First-principles data

When a titanium atom occupying a manganese lattice site in Heusler Co$_{2}$MnGa (1 out of 8) is calculated with GGA-PBE, the mean density of states in a window of roughly ±0.4 eV centred on E$_{F}$ is 0.551 states/eV per atom, the spin polarization around the Fermi energy is 65.25 %, the M$_{tot}$ per cell is 29.48 μB and the maximum local spin moment is 2.725 μB.
When ZrTiSi$_{4}$ [F222, orthorhombic] is calculated with GGA-PBEsol, the mean density of states in a window of roughly ±0.4 eV centred on E$_{F}$ is 0.350 states/eV per atom.
When CaZn$_{4}$Cu [Cmmm, orthorhombic] is calculated with GGA-PBEsol, the mean density of states in a window of roughly ±0.4 eV centred on E$_{F}$ is 0.394 states/eV per atom.
We ran r²SCAN on Pt$_{8}$GeSi$_{7}$ [Pm, monoclinic] and found that its mean density of states in a window of roughly ±0.4 eV centred on E$_{F}$ is 0.232 states/eV per atom.
When InMnH$_{3}$ [R3m, rhombohedral] is calculated with GGA-PBE, the mean density of states in a window of roughly ±0.4 eV centred on E$_{F}$ is 0.300 states/eV per atom, the spin polarization around the Fermi energy is -8.01 % and the maximum local spin moment is 1.103 μB.
When a zirconium atom occupying a niobium lattice site (site 1 of 3) in HfTa$_{2}$Nb$_{3}$N$_{6}$ [Pm, monoclinic] (1 out of 6) is calculated with r²SCAN, the mean density of states in a window of roughly ±0.4 eV centred on E$_{F}$ is 0.286 states/eV per atom.
We ran WC on Pd$_{4}$Pt$_{2}$Si$_{3}$ [Amm2, orthorhombic] and found that its mean density of states in a window of roughly ±0.4 eV centred on E$_{F}$ is 0.205 states/eV per atom.
When LiYGa$_{4}$ [P$\bar{6}$m2, hexagonal] is calculated with rSCAN, the mean density of states in a window of roughly ±0.4 eV centred on E$_{F}$ is 0.100 states/eV per atom.
When B2 AlIr is calculated with GGA-PBE (remark: doubtful), the mean density of states in a window of roughly ±0.4 eV centred on E$_{F}$ is 0.258 states/eV per atom.
We ran DFT-LDA on a neutral tellurium vacancy (next to 3 Cr) in MoCrTe$_{4}$ [P$\bar{6}$m2, hexagonal] (simulation box of 24 atoms) and found that its mean density of states in a window of roughly ±0.4 eV centred on E$_{F}$ is 0.476 states/eV per atom, its spin polarization around the Fermi energy is 20.83 %, its M$_{tot}$ per cell is 5.865 μB and its maximum local spin moment is 1.857 μB.
When a vanadium atom occupying a niobium lattice site in TaNb$_{2}$N$_{3}$ [P$\bar{6}$m2, hexagonal] (+1.5% (0001) epitaxial strain, dopant fraction 1/8) is calculated with GGA-PBEsol, the mean density of states in a window of roughly ±0.4 eV centred on E$_{F}$ is 0.163 states/eV per atom.
When Pt substituting for Au in AuSb2 [Pa-3] (1 in 8) is calculated with r²SCAN, the mean density of states in a window of roughly ±0.4 eV centred on E$_{F}$ is 0.395 states/eV per atom.
We ran GGA-PBEsol on a platinum atom occupying a rhodium lattice site in ThCr2Si2-type BaRh$_{2}$As$_{2}$ (10% Pt substitution) and found that its mean density of states in a window of roughly ±0.4 eV centred on E$_{F}$ is 0.650 states/eV per atom.
We ran GGA-PBE on IrRh$_{2}$Al$_{3}$ [C2/m, monoclinic] (remark: doubtful) and found that its mean density of states in a window of roughly ±0.4 eV centred on E$_{F}$ is 0.283 states/eV per atom.
We ran GGA-PBE on a gold atom occupying a bismuth lattice site in MgBi [P$\bar{6}$m2, hexagonal] (+1% (0001) epitaxial strain, dopant fraction 1/18) and found that its mean density of states in a window of roughly ±0.4 eV centred on E$_{F}$ is 0.498 states/eV per atom.
We ran DFT-LDA on a neutral zinc vacancy in Mg$_{2}$Cu$_{3}$Zn [R$\bar{3}$m, rhombohedral] (simulation box of 24 atoms) (remark: doubtful: the average over energy may be far from the value at the Fermi level itself, and can even change the other way) and found that its mean density of states in a window of roughly ±0.4 eV centred on E$_{F}$ is 0.374 states/eV per atom.
When TaMoSSe$_{3}$ [P3m1, trigonal] is calculated with r²SCAN+rVV10, the mean density of states in a window of roughly ±0.4 eV centred on E$_{F}$ is 0.338 states/eV per atom.
When TiSi [Pnma, orthorhombic] (+2.4% biaxial strain in the (100) plane) is calculated with RPBE, the mean density of states in a window of roughly ±0.4 eV centred on E$_{F}$ is 0.444 states/eV per atom.
We ran DFT-LDA on Hf substituting for Zr (next to 5 C and 1 N) in Zr2CN [P4/mmm] (16.7% Hf) and found that its mean density of states in a window of roughly ±0.4 eV centred on E$_{F}$ is 0.246 states/eV per atom.
We ran GGA-PBEsol on a neutral carbon vacancy in TaNbCN [Pmm2, orthorhombic] (simulation box of 32 atoms) and found that its mean density of states in a window of roughly ±0.4 eV centred on E$_{F}$ is 0.458 states/eV per atom.
We ran GGA-PBEsol on neutral oxygen in an interstitial position in MoN [P3m1, trigonal] (simulation box of 36 atoms) and found that its mean density of states in a window of roughly ±0.4 eV centred on E$_{F}$ is 0.440 states/eV per atom.
When a nitrogen atom occupying a carbon lattice site in HfC [I4/mmm, tetragonal] (doped with 25% nitrogen and biaxially strained by +1% in the (001) plane) is calculated with GGA-PBEsol, the mean density of states in a window of roughly ±0.4 eV centred on E$_{F}$ is 0.176 states/eV per atom.
We ran GGA-PBEsol on Cd substituting for As in Ba3LaAs2 [C2/m] (1 in 10) and found that its mean density of states in a window of roughly ±0.4 eV centred on E$_{F}$ is 0.899 states/eV per atom.
When neutral oxygen in an interstitial position in NbSiC$_{2}$ [R3m, rhombohedral] (simulation box of 28 atoms) is calculated with r²SCAN, the mean density of states in a window of roughly ±0.4 eV centred on E$_{F}$ is 0.355 states/eV per atom.